DFT results

## AlAsLaP (Cm)
PET-OMat-S (machine-learned potential) results
lowest optical phonon at the zone centre (negative if imaginary): 60.31 cm⁻¹

## Hg4Zn3Se2Te5 (R3m), +2.4% biaxial strain in the (11-20) plane, other dimensions held
PET-OMAD-S (machine-learned potential) results
lowest optical phonon at the zone centre (negative if imaginary): 15.44 cm⁻¹

## O₃VZn (Cmcm)
PET-OMat-S (machine-learned potential) results
lowest optical phonon at the zone centre (negative if imaginary): 88.66 cm⁻¹

## YIrAl2 (Cmcm)
r2SCAN meta-GGA results
lowest optical phonon at the zone centre (negative if imaginary): 96.77 cm⁻¹

## Pd₃Se₂ (R32)
HSEsol results
lowest optical phonon at the zone centre (negative if imaginary): 121.1 cm⁻¹

## GaYZn (P6₃mc), at 12 GPa
r2SCAN meta-GGA results
lowest optical phonon at the zone centre (negative if imaginary): 136.6 cm⁻¹

## Zr2TiN (Immm)
PET-MAD-S 1.6 (machine-learned potential) results
lowest optical phonon at the zone centre (negative if imaginary): 156.4 cm⁻¹

## ZnHgS2 (Pmn21), -0.75% biaxial strain in the (001) plane
PET-OMAD-S (machine-learned potential) results
lowest optical phonon at the zone centre (negative if imaginary): 17.84 cm⁻¹

## ordered Hg₀.₈Zn₀.₂S₀.₈Te₀.₂ (Imm2)
PET-MAD-S 1.6 (machine-learned potential) results
lowest optical phonon at the zone centre (negative if imaginary): 12.76 cm⁻¹

## F₆MoRb (R3̄)
r2SCAN meta-GGA results
lowest optical phonon at the zone centre (negative if imaginary): -146.7 cm⁻¹

## Co₆Sc₃TiZr₂ (Cmmm), (001) plane strained biaxially by +2.4%
PET-OMat-S (machine-learned potential) results
lowest optical phonon at the zone centre (negative if imaginary): 88.47 cm⁻¹

## Br₆GaIn₂Na (R3̄)
PET-MAD-S 1.6 (machine-learned potential) results
lowest optical phonon at the zone centre (negative if imaginary): 33.06 cm⁻¹

## ordered TiPtNiIn₀.₅Al₀.₅ (P4̄m2), uniaxial strain ∥ [001]: -1%
SevenNet-0 (machine-learned potential) results
lowest optical phonon at the zone centre (negative if imaginary): -51.27 cm⁻¹

## Al₂BCo₂La (P4/mmm)
PET-OMat-S (machine-learned potential) results
lowest optical phonon at the zone centre (negative if imaginary): 105.7 cm⁻¹

## BiCuSn (F4̄3m), at 3 GPa
HISS results
lowest optical phonon at the zone centre (negative if imaginary): 67.53 cm⁻¹

## GaRe₅ (Cmmm)
HSE06 hybrid DFT results
lowest optical phonon at the zone centre (negative if imaginary): -63.30 cm⁻¹

## BaLuB2O6 (R-3)
r2SCAN meta-GGA results
lowest optical phonon at the zone centre (negative if imaginary): 47.13 cm⁻¹

## ordered PbSe₀.₂₅Te₀.₇₅ (P4/mmm)
HISS results
lowest optical phonon at the zone centre (negative if imaginary): -56.34 cm⁻¹

## O₂RbSc (P6₃/mmc), uniaxial strain ∥ [11̄00]: +2%
r2SCAN meta-GGA results
lowest optical phonon at the zone centre (negative if imaginary): 69.24 cm⁻¹
mean electronic relative permittivity: 3.764
long-wavelength refractive index (mean over directions): 1.940

## Ag₃Cu₂NiSn₂ (Amm2)
DFT (PBEsol) results
lowest optical phonon at the zone centre (negative if imaginary): 57.63 cm⁻¹

## CaH₆IrLi (F4̄3m)
N12 results
lowest optical phonon at the zone centre (negative if imaginary): 173.2 cm⁻¹
mean electronic relative permittivity: 4.219
long-wavelength refractive index (mean over directions): 2.054
birefringence (extraordinary less ordinary index): 0.000

## ordered In₀.₅Al₀.₅Sb (P4̄m2)
PBEsol+D3(BJ)-ATM+SOC results
lowest optical phonon at the zone centre (negative if imaginary): 32.48 cm⁻¹

## ordered Mg₀.₅Hg₀.₂₅Zn₀.₂₅Se (P3m1)
r2SCAN meta-GGA results
lowest optical phonon at the zone centre (negative if imaginary): 23.57 cm⁻¹
mean lattice thermal conductivity at 300 K: 2.555 W/(m K)
lattice thermal conductivity across the c axis at 300 K: 3.299 W/(m K)
mean lattice thermal conductivity at 300 K with a single isotope of each element: 2.648 W/(m K)

## Hf2ZrRh (P4/mmm), +0.8% uniaxial strain along [110]
DFT (PBEsol) results
lowest optical phonon at the zone centre (negative if imaginary): 81.80 cm⁻¹

## Al₂COSc₆ (Fm3̄m)
SevenNet-0 (machine-learned potential) results
lowest optical phonon at the zone centre (negative if imaginary): 68.27 cm⁻¹

## AuLa₂LiO₂Se₂ (P4̄m2)
r2SCAN meta-GGA results
lowest optical phonon at the zone centre (negative if imaginary): 19.15 cm⁻¹
mean electronic relative permittivity: 6.831
long-wavelength refractive index (mean over directions): 2.614

## Cd3Zn5S6Se2 (P3m1)
r2SCAN meta-GGA results
lowest optical phonon at the zone centre (negative if imaginary): 21.17 cm⁻¹

## CaP₂Ru₂ (I4/mmm)
DFT (PBEsol) results
lowest optical phonon at the zone centre (negative if imaginary): 164.6 cm⁻¹

## Cl₆Cs₂LiTl (Fm3̄m)
r2SCAN+D3(BJ)-ATM results
lowest optical phonon at the zone centre (negative if imaginary): 51.79 cm⁻¹
mean electronic relative permittivity: 3.227
long-wavelength refractive index (mean over directions): 1.796
birefringence (extraordinary less ordinary index): 0.000

## antifluorite Li₂O, uniaxial strain ∥ [001]: -0.5%
DFT (PBEsol) results
lowest optical phonon at the zone centre (negative if imaginary): 454.1 cm⁻¹
mean lattice thermal conductivity at 300 K: 21.37 W/(m K)
lattice thermal conductivity across the c axis at 300 K: 21.54 W/(m K)
lattice thermal conductivity along the c axis at 300 K: 21.03 W/(m K)
mean lattice thermal conductivity at 300 K with a single isotope of each element: 22.11 W/(m K)

## In3Al4As7 (R3m)
r2SCAN meta-GGA results
lowest optical phonon at the zone centre (negative if imaginary): 31.37 cm⁻¹

## ZnScSe2 (R-3m), on the lattice of MgScSe2
HISS results
lowest optical phonon at the zone centre (negative if imaginary): 71.15 cm⁻¹